Calculated properties

1. MgCd3Ir4Rh4Al4 in #215: GGA-PBEsol alloy formation enthalpy from the F-43m parent compounds MgIrRhAl and CdIrRhAl 0.359 meV/atom
2. Mg3CdIr4Rh4Al4 in P-43m: LAK (remark: doubtful: it includes the strain energy of another functional's geometry) alloy formation enthalpy from the F-43m parent compounds MgIrRhAl and CdIrRhAl 5.124 meV/atom